Simulation summary

SrPtSn3 (Fmm2)
functional: HSE
average DOS within approximately ±0.4 eV of the Fermi level: 0.308 states/eV per atom

iron nickel boride (Fe₇NiB₄) (Amm2)
functional: MS-B86bl
average DOS within approximately ±0.4 eV of the Fermi level: 0.560 states/eV per atom
spin polarisation near the Fermi level: -31.51 %
largest single-site spin moment (m_max): 2.460 μB

cesium sodium iron hydride (Cs₂NaFeH₆) (P3̄m1)
functional: HSE
remark: doubtful: the run may have ended in a false, metastable or unconverged electronic or spin state
calculated bandgap: 0.00 eV

lanthanum yttrium arsenide (LaY₄As₅) (C2/m)
functional: MACE-MPA-0 (machine-learned potential)
K_0: 72 GPa

Hf2Zr2CN (Cmmm), (100) surface, 15.1 Å film
functional: optB88-vdW
calculated bandgap: 0.00 eV

vanadium monoselenide (Cmcm)
functional: WC
largest single-site spin moment (m_max): 2.355 μB

CaPdCd (Pnma), (100) surface, 10.8 Å film
functional: GGA-PBEsol
average DOS within approximately ±0.2 eV of the Fermi level: 0.489 states/eV per atom

rubidium silver platinum fluoride (RbAgPtF₆) (P312), Agᵢ⁰, 27-site supercell
functional: mBEEF
remark: doubtful
cell spin magnetic moment: 0.415 μB
largest single-site spin moment (m_max): 0.064 μB

gadolinium gallium oxide (Gd₃GaO) (Pm3̄m)
functional: r²SCAN
average volume per atom: 21.6 Å3/atom

manganese disulfide (P3̄m1), ultrathin sheet, 1 ML
functional: SCAN+rVV10
ionisation energy: 5.98 eV

Sn₃Ge₂S₂Se₈ (P3̄m1), Cl_S, 1 out of 6
functional: rVV10
average DOS within approximately ±0.4 eV of the Fermi level: 0.389 states/eV per atom

Hf₂Ti₄In₃ intermetallic (C2/m), Oᵢ⁰, 27-atom host supercell, chemical potentials taken from the elemental phases
functional: MACE-MPA-0 (machine-learned potential)
formation energy E_f: -4.83 eV

HfZrAg (P4/nmm)
functional: r2SCAN+SOC
average DOS within approximately ±0.4 eV of the Fermi level: 0.885 states/eV per atom

Y5Si3 (P63/mcm), Pb substituting for Y (8-fold site), 1 in 30
functional: SevenNet-l3i5 (machine-learned potential)
substitutional energy: 1.50 eV

cadmium mercury zinc selenide (Cd₂HgZnSe₄) (Amm2), V_Hg⁰, 32-atom host supercell, chemical potentials taken from the elemental phases
functional: optB86b-vdW
remark: doubtful: it includes the strain energy of another functional's geometry
formation energy E_f: 1.79 eV

Sn3PtTe8 (P-3m1)
functional: MACE-MPA-0 (machine-learned potential)
C44: 5.16 GPa
highest Γ-point phonon frequency of the simulation cell: 144.2 cm-1
energy of mixing ΔE_mix (reference states: PtTe₂ and SnTe₂, both in space group P3̄m1): 5.898 meV/atom
ν_H: 0.410
polycrystalline longitudinal sound velocity: 2.651 km/s
transverse wave speed c_T in a polycrystalline solid: 1.034 km/s